DFT results

compound & system & functional & Zn-Cl distance (bond that the reaction forms) [Å] & Zn-Cl Mayer bond order (bond that the reaction forms) \\
\hline
pre-reaction complex of the gas-phase ligand exchange YCl$_{3}$ + Zn(C$_{2}$H$_{5}$)$_{2}$ → Y(C$_{2}$H$_{5}$)Cl$_{2}$ + Zn(C$_{2}$H$_{5}$)Cl & S = 0 & ωB97X-D3(BJ) & 2.68 & 0.23 \\